First-principles data

- AlIn$_7$Sb$_8$ (F$\bar{4}$3m): a search for surface states (r2SCAN+rVV10) (remark: a narrow gap among heavy atoms, without spin-orbit coupling) calculated semilocal surface band gap 0.34 eV
- Mg2SnGeN4 (Pmn21): a search for surface states (r2SCAN) calculated semilocal surface band gap 1.83 eV
- BeGeN$_2$ (Pmc2$_1$): a search for surface states (r2SCAN) calculated semilocal surface band gap 3.91 eV
- Cd$_3$P$_3$Pr (P6$_3$/mmc): a search for surface states (r2SCAN) (remark: 4f levels left out) calculated semilocal surface band gap 0.55 eV
- zinc-blende GeSi: a search for surface states (r2SCAN) (remark: may differ on a face or cut of like energy) calculated semilocal surface band gap 0.14 eV
- Cd$_2$Cl$_2$P (P2$_1$/c): a search for surface states (r2SCAN+rVV10) (remark: may differ on a face or cut of like energy) calculated semilocal surface band gap 1.58 eV